Computed values

* ScInSi2O7 [C2, No. 5]: PBEsol unit cell dimension a 6.570 Å, lattice constant b 8.582 Å, unit cell dimension c 4.717 Å, density ρ 4.197 g/cm^3, mean nearest-neighbour distance 1.720 Å, cell angle beta (conventional cell) 102.7 °